Ruddlesden-Popper Ca4Ti3O10, (001) film at +2% biaxial strain, space group Pc, the ideal Ruddlesden-Popper cell's axes a ≤ b by PBEsol on r2SCAN+rVV10 geometries (remark: this method missed its lab check; the Ruddlesden-Popper cell can't hold tilts that may lower it) -> a-axis high-frequency permittivity ε∞ 5.42, ε∞ (E ∥ b) 5.42, clamped-ion dielectric constant in the c direction 5.37
B1 SrO with 1 substitutional Mg on the Sr sublattice per 16-formula-unit supercell, unstressed R3m structure, pseudo-cubic axes ordered a ≤ b ≤ c by PBEsol on r2SCAN+rVV10 geometries (remark: this method missed its lab check) -> a-axis high-frequency permittivity ε∞ 3.86, ε∞ (E ∥ b) 3.86, clamped-ion dielectric constant in the c direction 3.86